First-principles data

formula  case  theory  remark  Ns↑ − Ns↓ in the atom's PAW sphere [electrons]  spin-up minus spin-down p occupancy of the atom's PAW sphere [electrons]  on-site d spin population (PAW sphere) [electrons]
non-crystalline In–Ga–Zn oxide with [In]:[Ga]:[Zn] = 3:1:1  Ga atom (neighbours O at 1.85, 1.87 and 1.88 Å; nearest metal In at 3.25 Å; 1.88 Å from the defect) with the most spin in its sphere at an O vacancy (charge +1; the missing O was bonded to 2 In and 1 Ga; nearest metals Ga at 1.9 Å, In at 2.2 Å, In at 2.6 Å, In at 3.5 Å and In at 3.7 Å)  LAK on r²SCAN geometries  a learned potential made the glass; it may ionize in a larger cell; this form is never the stable one in HSE06  0.124  0.081  0.002
a-Ga-Zn-O (cation ratio Ga:Zn = 1:1)  Ga atom (neighbours O at 1.82, 1.84, 1.84 and 1.88 Å; nearest metal Zn at 3.01 Å; 4.8 Å from the defect) at an O vacancy (charge +1; the missing O was bonded to 2 Ga and 1 Zn; nearest metals Ga at 1.8 Å, Zn at 2.2 Å, Ga at 2.9 Å, Zn at 2.9 Å and Ga at 3.2 Å)  LAK on r²SCAN geometries  a learned potential made the glass; this form is never the stable one in HSE06  0.002  0.003  0.002